- Zn2Ti3O8 in C2/m: GW (G0W0 from r2SCAN) calculated widest DOS gap near the Fermi level E_F 4.160 eV, calculated E_LUMO − E_HOMO 4.160 eV
- Zr2Ta2MoC5 (zirconium tantalum molybdenum carbide) in #44, Ge_C center (site 2 of 5), 1 of 15 replaced: DFT-r2SCAN density of electronic states g(E) within roughly 0.4 eV on either side of the Fermi level 0.288 states/eV per atom
- Sc4As2PS in #74: PET-OMAD-S (machine-learned potential) volume per atom 18.7 Å³ per atom
- Sr8Sb5Te in #82, Ba_Sr center (site 1 of 2), 1 of 16 replaced: r2SCAN+SOC density of electronic states g(E) within roughly 0.4 eV on either side of the Fermi level 0.516 states/eV per atom
- Mn5FeC2 (manganese iron carbide) in #31: DFT-PBEsol calculated E_g 0.00 eV
- RbNa2Bi intermetallic in #225, (110) face, 16.9 Å thin film: PET-MAD-S 1.6 (machine-learned potential) surface energy σ 0.31 J/m2
- Ti3IrCo2 intermetallic in #123: MACE-MPA-0 (machine-learned potential) (remark: doubtful: it relaxed to a cell whose proportions differ from the given one's by over 8%) single-crystal elastic constant C44 51.28 GPa, Poisson's ratio (Voigt–Reuss–Hill average) 0.407, v_L (polycrystal) 4.896 km s⁻¹, shear sound speed (polycrystalline) 1.939 km s⁻¹, Debye temperature from elastic constants 272.6 K
- MgY2ScC (magnesium yttrium scandium carbide) in #123, neutral V_C center, 30-atom host supercell, chemical potentials taken from the elemental phases: SevenNet-l3i5 (machine-learned potential) E_f 1.74 eV
- NaO (sodium oxide) in #71, (010) face, 4.8 Å thin film: DFT-HSE06 calculated smallest direct gap 3.009 eV
- 4H-Ag in P63/mmc, (11-20) surface, 7.2 Å film: DFT-PBEsol surface energy σ 1.16 J/m2 [observed: Ag (Fm-3m): mean surface energy 1.14 J/m²]
- RuIrNi2Al4 intermetallic in #166, (11-20) face, 10.4 Å thin film: r2SCAN+rVV10 (remark: doubtful: it includes the strain energy of another functional's geometry) surface energy σ 2.08 J/m2
- CoNi3Cu3 intermetallic in #160, (11-20) face, 6.2 Å thin film: DFT-r2SCAN density of electronic states g(E) within roughly 0.2 eV on either side of the Fermi level 0.753 states/eV per atom, spin polarization near the Fermi level -60.76 %, maximum site-projected spin moment 2.121 μB